First-principles data

* splitting of chemisorbed SiH3Br into adsorbed SiH3 and a bromine adatom on Si-terminated NbSi2(10-12): harmonic transition-state theory on r²SCAN+rVV10//rev-vdW-DF2 (remark: the same calculation in rev-vdW-DF2 missed its lab check on barriers; it probably has a faster way to split) log10 of the forward rate constant in s⁻¹ (200 °C) 11.6, log10 of the forward rate constant in s⁻¹ (300 °C) 11.8, log10 of the forward rate constant in s⁻¹ (400 °C) 11.9, log10 of the backward rate constant in s⁻¹ (300 °C, per site at unit coverages) 4.4, log10 of the reaction probability per collision from the gas (300 °C) 0.0